First-principles data

Formula, Functional, Remark, Result
cubic GeTe (110)/orthorhombic InOF (101) interface, r2SCAN+rVV10, -, W_sep 0.65 J m-2; minimum distance across the interface d_min 1.97 Å; interface dipole -0.03 eV
Fm-3m SrF2(110) on Pa-3 RuSe2(100), r2SCAN+rVV10, -, W_sep 0.36 J m-2; minimum distance across the interface d_min 2.20 Å; interface dipole -1.21 eV
Pt(001) on PdCoO2(01−11) (delafossite structure), r2SCAN+rVV10, -, W_sep 2.37 J m-2; work of adhesion (capped at twice the metal surface energy) 2.37 J m-2; wetting angle θ 93 degrees; interface spacing 1.41 Å
tetragonal Mo5Si3 (100)/monoclinic Sc2Si2O7 (010) interface, r2SCAN+rVV10, this method failed a lab check: work of separation, W_sep 2.01 J m-2
rhombohedral CdCN2 (01-12)/tetragonal SnO (001) interface, r2SCAN+rVV10, -, W_sep 0.35 J m-2; minimum distance across the interface d_min 3.34 Å; interface dipole 0.22 eV
Y (0001)/VSi-terminated V3Si (001) (A15 structure) interface, r2SCAN+rVV10, -, W_sep 3.33 J m-2; work of adhesion (capped at twice the metal surface energy) 2.42 J m-2; wetting angle θ 0 degrees; interface spacing 2.28 Å
RuAl (110)/HfN (110) (rock salt structure) interface, r2SCAN+rVV10, -, W_sep 3.65 J m-2; work of adhesion (capped at twice the metal surface energy) 3.65 J m-2; wetting angle θ 69 degrees; interface spacing 2.16 Å
tetragonal BaHI (001)/rock-salt MgO (100) interface, r2SCAN+rVV10, -, W_sep 0.24 J m-2; minimum distance across the interface d_min 3.46 Å; interface dipole 0.06 eV
bcc Ta (110)/trigonal Zr5Te6 (10-10) interface, r2SCAN+rVV10, -, W_sep 2.75 J m-2; minimum distance across the interface d_min 2.69 Å; ΔΦ (Ta relative to Zr5Te6) 0.77 eV
R-3m MgCN2(01-12) on I41/a CaWO4(001), r2SCAN+rVV10, -, W_sep 0.53 J m-2; minimum distance across the interface d_min 2.12 Å; interface dipole 0.09 eV
cubic BaSe (100)/rhombohedral KPrTe2 (10-14) interface, r2SCAN+rVV10, -, W_sep 0.80 J m-2; minimum distance across the interface d_min 3.09 Å; interface dipole -0.99 eV
hexagonal MoS2 (0001)/monoclinic XeF4 (10-2) interface, r2SCAN+rVV10, -, W_sep 0.16 J m-2; minimum distance across the interface d_min 3.00 Å; interface dipole -0.15 eV
TiN (001)/GaN (10−10) (wurtzite structure) interface, r2SCAN+rVV10, this method failed its lab check, W_sep 1.34 J m-2; work of adhesion (capped at twice the metal surface energy) 1.34 J m-2; wetting angle θ 104 degrees
B2 YAg (110)/cubic InSb (110) interface, r2SCAN+rVV10, this method failed a lab check: work of separation, W_sep 1.62 J m-2
tetragonal RbAlF4 (100)/tetragonal Ba2TiSi2O8 (110) interface, r2SCAN+rVV10, -, W_sep 0.77 J m-2; minimum distance across the interface d_min 1.81 Å; interface dipole -0.84 eV
P63/mmc NiSb(10-10) on Pnma PdSi(011), r2SCAN+rVV10, -, W_sep 1.52 J m-2; minimum distance across the interface d_min 2.25 Å; ΔΦ (NiSb relative to PdSi) -0.12 eV